Calculated properties

At the r²SCAN+rVV10 level, P21/c La2Si2O7(001) on P42/mnm RuO2(101) (remark: this method missed its lab check) shows a bulk-crystal DC dielectric constant of the film material in the thickness direction of 10.7 and a bulk electronic dielectric constant of the film material normal to the interface of 3.27.
At the r²SCAN+rVV10 level, Cr(110) on Nb2C(01−12) (anti-CdI2 structure) shows a work of interfacial separation per unit area of 3.70 J/m², a work of adhesion Wad (at most 2γ_metal) of 3.70 J/m², a Young contact angle θY of 80 deg and an interface distance d_int of 1.95 angstrom.
According to r²SCAN, the a-La0.9Hf0.1O1.55/SiGe heterojunction (remark: a learned potential made the glass; this method failed its lab check) has a gate dielectric density of 6.406 g/cm³ and a relative permittivity of the insulating film at optical frequencies of 4.188.
According to r²SCAN+rVV10, PbI2 on WSi2N4 has an E_bind of 13.24 meV Å⁻², a vertical distance between the layers of 3.519 angstrom and an interlayer dipole step of 0.056 eV.